Computed values

[r2SCAN meta-GGA] InGaZnO4 (amorphous, quench rate = 270 K/ps), Ga atom (bonded to 4 O; 3.01 Å from the defect) at interstitial H (charge +1; as a hydroxyl; nearest metals Zn at 2.5 Å, Zn at 2.5 Å, In at 2.7 Å, Ga at 3.0 Å and Ga at 3.0 Å) (remark: not checked against measurements; a learned potential made the glass; without the cell's charged background, about 0.2 eV higher per unit of positive charge; with the core hole its sign may differ): initial-state Ga 1s binding-energy shift (relative to its element's mean in the defect-free film) = -0.12 eV, initial-state Ga 1s binding-energy shift (relative to the same atom without the defect) = 0.14 eV